| compound | symmetry | case | theory | net magnetization [μB per atom] |
|---|---|---|---|---|
| monoclinic Au<sub>6</sub>HfMn | C2/m | ε = +3.6% along [010], all other strain components zero | r2SCAN meta-GGA | 0.57 |
| orthorhombic MnPbSn | Ima2 | - | r2SCAN meta-GGA | 1.08 |
| Fe3Co4Sn2 | P-3m1 | on the lattice of Fe3Co4Ge2 | DFT (PBEsol) | 1.35 |
| monoclinic MgO<sub>12</sub>V<sub>5</sub> | C2 | [100] axis strained uniaxially by +1% | HSE12s | 0.17 |
| WCrSe6 | P4/nmm | - | DFT (PBEsol) | 0.09 |
| CrAu2 | I4/mmm | - | DFT-LDA | 0.00 |
| hexagonal Mn<sub>3</sub>Sn | P6<sub>3</sub>/mmc | P = 4 GPa | DFT-LDA | 1.06 |
| cubic ReRu<sub>2</sub>Sb | Fm-3m | keeping the MnRu<sub>2</sub>Sb lattice | DFT-LDA | 0.08 |